Calculated properties

GGA-PBEsol gives Rh incorporated on the W sublattice (RhW) in orthorhombic tungsten diphosphide (sublattice concentration 1/12) a substitution energy of 0.72 eV.
r²SCAN predicts that Pd₄MgAl₃ in #229 has a density of 7.607 g/cc, an average nearest-neighbor distance of 2.660 Å, a lattice parameter along the a axis of 6.143 Å, an average nearest-neighbor distance around Al (CN = 8) of 2.660 Å and an average nearest-neighbor distance around Mg (CN = 8) of 2.660 Å.